DFT results

Within r²SCAN+rVV10, the band of the antisymmetric Hf-O stretch of O bonded to three Hf and Mo (mixed with the Hf-O stretch of OH bonded to two Hf; the higher in wavenumber of 2 such; one mode per cell) at the reacting site after the step O-H* + MoF6 → O-MoF5* + HF on hydroxylated monoclinic HfO2(-111), with 2.3 terminal OH and 2.3 bridging OH per nm² (1.3 nm² cell) (remark: other bonds also changed, which the equation doesn't show; the product may have lower forms; less sure, as it couples to atoms that were held) is found to have a contribution of the assigned motion to the band of 49 %.
The band of the umbrella of CH3 bonded to C (mixed with the wag of CH2 bonded to C and N; 2 modes per cell) at the reacting site before the step (O)2Hf(NEtMe)2* + H2O → (O)2Hf(NEtMe)(OH)* + HNEtMe (earlier: Hf(NEtMe)4 binds at O-H and loses NEtMe as HNEtMe, then the grafted group loses NEtMe as HNEtMe to another O-H) on amorphous SiO₂ slab bearing 4.1 OH per square nanometer of surface (1.5 nm² per periodic cell) was studied in r²SCAN+rVV10 (remark: one small patch, and a learned potential made the glass), where its contribution of the assigned motion to the band equals 67 %.
The band of the rock of CH3 bonded to C (mixed with the rock of CH2 bonded to C and N; the 3rd highest in wavenumber of 3 such; one mode per cell) at the reacting site after the step Hf(NEtMe)4 → Hf(NEtMe)3* + NEtMe* on β-Si₃N₄(0001) with no adsorbed species (1.5 nm² per periodic cell) was studied in r²SCAN+rVV10 (remark: the product may have lower forms), where its contribution of the assigned motion to the band equals 46 %.